DFT results

Q: What does MACE-MPA-0 (machine-learned potential) give for ordered Cd$_{0.5}$Hg$_{0.5}$Te [P-4m2]?
A: The mixing energy relative to CdTe and HgTe in the F-43m structure is 1.622 meV/atom.